DFT results

3C-SiC (F-43m), nickel interstitial defect, charge state +1, 1 unpaired electron by hybrid DFT (HSE06) -> shortest Ni–C distance among the neighbors of Ni and of its initial site 1.88 Å, stretching constant k(Ni–C) for the nearest C among atoms neighboring Ni or its starting site 12.1 eV/Å², interatomic distance from Ni to each of its 2nd to 3rd nearest C among the neighbours of Ni and of its original site 1.95 Å, Ni–C stretching force constant for the 2nd to 3rd nearest C atoms among the neighbors of Ni and of its initial site 10.4 eV/Å², 4th shortest Ni···C contact distance among C atoms adjacent to Ni or to its initial position 2.06 Å, Ni–C bond-stretching force constant (4th closest C atom among the neighbours of Ni and of its original site) 6.8 eV/Å²